Calculated properties

crystal & space group & system & measured & method & remark & result \\
\hline
cubic hafnium(IV) oxide & - & under 4 GPa & HfO2 (CaF2 type (C1), Fm-3m) at ambient pressure: a = 5.1 Å; HfO2 (cubic, Fm-3m) at ambient pressure: density 10.43 g/cm³ & DFT-PBEsol & - & unit-cell edge length a 5.019 Å; density ρ 11.06 g cm⁻³; average distance from each atom to its closest neighbor 2.173 Å; ⟨d⟩ from the Hf site to its 8 NNs 2.173 Å \\
FeMg3Te4 & No. 115 & (110) in-plane biaxial strain of +2.4% & - & DFT (LDA) & - & unit-cell edge length a 4.393 Å; lattice parameter c 12.70 Å; density ρ 4.338 g cm⁻³; average distance from each atom to its closest neighbor 2.682 Å; smallest first-neighbour distance of tellurium 2.546 Å; largest Te–ligand distance in the first coordination shell 2.784 Å \\
Nb2O8TaW & No. 2 & [010] axis strained uniaxially by -3% & - & DFT-r2SCAN & - & unit-cell edge length a 4.990 Å; b 5.485 Å; lattice parameter c 5.696 Å; density ρ 8.241 g cm⁻³; average distance from each atom to its closest neighbor 1.994 Å; smallest first-neighbour distance of oxygen 1.960 Å \\
ordered Mg0.5Zn0.5O & No. 123 & - & - & DFT-PBEsol & - & unit-cell edge length a 3.004 Å; lattice parameter c 4.238 Å; density ρ 5.283 g cm⁻³; average distance from each atom to its closest neighbor 2.119 Å; smallest first-neighbour distance of magnesium 2.119 Å; largest Mg–ligand distance in the first coordination shell 2.124 Å \\
4H-carborundum & - & (0001) in-plane biaxial strain of -1.5% & unstrained SiC (4H, P63mc): a = 3.073, c = 10.05 Å, density 3.22 g/cm³ (298 K, from lattice parameters) & DFT-PBE & - & unit-cell edge length a 3.047 Å; lattice parameter c 10.16 Å; density ρ 3.260 g cm⁻³; average distance from each atom to its closest neighbor 1.873 Å; smallest first-neighbour distance of silicon 1.872 Å; largest Si–ligand distance in the first coordination shell 1.900 Å \\
ordered Sc0.5In0.5N & No. 166 & (0001) in-plane biaxial strain of +0.5% & - & DFT-PBE & - & unit-cell edge length a 3.288 Å; lattice parameter c 31.71 Å; density ρ 6.301 g cm⁻³; average distance from each atom to its closest neighbor 2.299 Å; smallest first-neighbour distance of scandium 2.267 Å; largest Sc–ligand distance in the first coordination shell 2.298 Å \\
Hf2N5Nb2Zr & No. 166 & (0001) in-plane biaxial strain of -2% & - & DFT-PBE & - & unit-cell edge length a 3.111 Å; lattice parameter c 39.89 Å; density ρ 10.49 g cm⁻³; average distance from each atom to its closest neighbor 2.224 Å; smallest first-neighbour distance of nitrogen 2.211 Å; largest N–ligand distance in the first coordination shell 2.302 Å \\
GeNa6S & No. 187 & under 4 GPa & - & DFT-PBEsol & - & unit-cell edge length a 4.854 Å; lattice parameter c 8.528 Å; density ρ 2.316 g cm⁻³; average distance from each atom to its closest neighbor 2.796 Å; smallest first-neighbour distance of sodium 2.762 Å; largest Na–ligand distance in the first coordination shell 3.179 Å \\
alpha-cristobalite silicon(IV) oxide & - & - & a = 4.97, c = 6.94 Å (low-cristobalite) & DFT-r2SCAN & doubtful & unit-cell edge length a 4.990 Å \\
HfS2Se2Sn & No. 10 & (100) in-plane biaxial strain of +1.5% & - & PBE+D3(BJ) & - & unit-cell edge length a 5.841 Å; b 3.756 Å; lattice parameter c 6.564 Å; density ρ 5.991 g cm⁻³; average distance from each atom to its closest neighbor 2.613 Å; smallest first-neighbour distance of tin 2.607 Å \\
SnO & - & sheet & - & DFT-PBEsol & - & unit-cell edge length a 3.779 Å; average distance from each atom to its closest neighbor 2.226 Å; distance between the outermost atomic planes 2.352 Å; smallest first-neighbour distance of oxygen 2.226 Å; largest O–ligand distance in the first coordination shell 2.226 Å \\
HfO4Sn & No. 115 & under 3 GPa & - & DFT-PBE & - & unit-cell edge length a 3.579 Å; lattice parameter c 5.349 Å; density ρ 8.753 g cm⁻³; average distance from each atom to its closest neighbor 2.046 Å \\